First-principles data

Crystal; Space group; Functional; Remark; θD from elastic constants [K]
Rb₂Mg₂PAs; P4mm; DFT-PBEsol; -; 258.4
BaAg₂ intermetallic; P6/mmm; DFT-PBEsol; -; 168.1
Ag2Sc2SSe3; C2; HISS; -; 170.3
LaHf₂Hg₃In₆ intermetallic; C2/m; DFT-PBEsol; -; 207.7
magnesium lanthanum zinc phosphide (Mg₂LaZnP₃); P6₃/mmc; hybrid DFT (HSE06); -; 388.4
sodium yttrium scandium selenide (Na₂YScSe₄); P2/m; hybrid DFT (HSE06); -; 293.6
ScRh₂Ni intermetallic; P4/mmm; hybrid DFT (HSE06); -; 424.0
KRbAgRhF₆; F4̄3m; PET-MAD-S 1.6 (machine-learned potential); -; 217.3
ZrNb₂W intermetallic; P4/mmm; DFT-PBEsol; -; 210.2
TlGeSbBr₆; P312; DFT-PBEsol; -; 106.4
strontium tin selenide (SrSnSe₂); R3̄m; DFT-PBEsol; -; 246.8
AsNO; I2₁2₁2₁; DFT (r2SCAN); -; 371.6
InAl3P3Sb; Amm2; DFT-PBEsol; -; 355.5
cadmium mercury beryllium sulfide (Cd₂HgBeS₄); Pmm2; DFT-PBEsol; -; 246.3
zirconium aluminum boride (Zr₄AlB₇); P6̄m2; PET-OMAD-S (machine-learned potential); -; 793.3
ScInAlN3; P-3m1; DFT-PBEsol; -; 718.4
hafnium platinum silicide (HfPtSi); F4̄3m; PET-OMAD-S (machine-learned potential); -; 280.8
ReMo₂Mn intermetallic; F4̄3m; DFT-PBEsol; not the ground state; 374.1
Li₄Sr₃SnGeN₆; Cm; DFT-PBEsol; -; 445.2
KLi2Bi; Pmmn; MACE-MPA-0+D3(BJ) (machine-learned potential); -; 192.3
manganese aluminum silicide (MnAlSi); Pnma; DFT-PBEsol; -; 765.1
GaAl₃PSb₃; Pm; PET-OMAD-S (machine-learned potential); -; 293.2
rubidium telluride (RbTe); Pbam; DFT-PBEsol; -; 140.7
NaLi4NBr2; R-3m; DFT-PBEsol; -; 351.9